Computed values

PBEsol ΔSCF on r2SCAN+rVV10 geometries predicts that a surface Cu atom (bonded to O; 0.9 Å below the adsorbate-free surface's top heavy atom; one of 4 alike) beside reacted GaMe3 (split into C2H6Ga (on O) and CH3O (with O from the slab, with no bond to the surface)) on bare Cu2O(111) (coverage 0.81 per nm²) (remark: its lab check passed, but had no case like this; another termination may be more stable; the surface is metastable, as it has a lower form; includes a rearrangement of the slab; other products may be lower; less sure for a transition metal in a compound) has a Cu 2p3/2 binding energy shift relative to the substrate peak of 0.03 eV.